Simulation summary

Formula	Space group	Case	Method	Remark	Result
AuMg3Pt2	P4/mmm, No. 123	biaxially strained by +0.75% in the (110) plane	r2SCAN meta-GGA	-	electronic DOS in a window of about ±0.2 eV centered on the Fermi energy 0.234 states/eV per atom; E(ε) − E(0) 0.949 meV atom⁻¹; average in-plane stress (tensile positive) 1.228 GPa
SbV6Zn	Pm-3, No. 200	-	PET-OMat-S (machine-learned potential)	-	VRH shear modulus G 15.72 GPa; isotropic Young's modulus in the Voigt–Reuss–Hill (VRH) scheme 45.55 GPa; elastic stiffness c11 188.2 GPa; elastic stiffness c12 127.4 GPa; elastic stiffness c44 9.78 GPa; VRH Poisson's ratio 0.449
AsGa4NPSb	I-4, No. 82	-	HSE06 hybrid DFT	-	effective mass of electrons 0.10 m₀
Ca4TiSiO8	Cmmm	-	r2SCAN meta-GGA	-	formation energy -3.3 eV atom⁻¹
As2AuCs4Cu	C2/m, No. 12	at a pressure of 6 GPa	DD-r2SCANH	-	calculated bandgap 1.4 eV
MAX-phase AlCHf2	-	-	r2SCAN meta-GGA	-	calculated bandgap 0.0 eV
Se3W	Pm-3m, No. 221	biaxially strained by +2.4% in the (001) plane	SOGGA11	doubtful: the k-mesh, or the interpolation on it, may be too coarse; without LO-TO splitting	maximum zone-center phonon frequency (no LO-TO splitting) 227 cm⁻¹
AsBr2Ca3F	P4/mmm, No. 123	-	DFT (PBEsol)	-	elastic stiffness c13 10.71 GPa; elastic stiffness c33 87.72 GPa; elastic stiffness c44 18.11 GPa; VRH Poisson's ratio 0.231; longitudinal wave velocity of the polycrystalline aggregate 4.733 km s⁻¹; vt (polycrystal) 2.800 km s⁻¹
BaAgI2Br	C2	-	DD-RSH-CAM	-	calculated bandgap 5.0 eV
O6PbSnTi2	Amm2, No. 38	biaxially strained by +1.2% in the (001) plane	SevenNet-0 (machine-learned potential)	-	E(ε) − E(0) 1.788 meV atom⁻¹; average in-plane stress (tensile positive) 1.629 GPa
Sr2Y2AgAuSe6	Amm2	-	DFT (PBEsol)	-	average volume per atom 25 Å³ per atom
AgTaZr	P4/nmm, No. 129	-	PET-OMAD-S (machine-learned potential)	-	elastic stiffness c44 59.43 GPa; VRH Poisson's ratio 0.340; longitudinal wave velocity of the polycrystalline aggregate 4.096 km s⁻¹; vt (polycrystal) 2.016 km s⁻¹; Debye temperature derived from elastic moduli 254.1 K
Cs2H4Pd	P4_2/mnm, No. 136	-	r2SCAN+D3(BJ)-ATM	-	lowest ω_opt(Γ) (< 0 if imaginary) 34.06 cm⁻¹; ε∞ (isotropic average) 2.830; zero-frequency electronic refractive index (directional average) 1.682; double refraction (ne − no) 0.016
TaNb2Se6H3	Cm	-	SCAN+rVV10	-	formation energy -0.8 eV atom⁻¹
AsCaSn2	P4/mmm, No. 123	in the CaSn2Sb lattice	r2SCAN meta-GGA	-	electronic DOS in a window of about ±0.2 eV centered on the Fermi energy 0.537 states/eV per atom; average Fermi velocity 7.092 10⁵ m/s
SnPtS2Se2	P-3m1	-	HSEsol	-	calculated bandgap 0.7 eV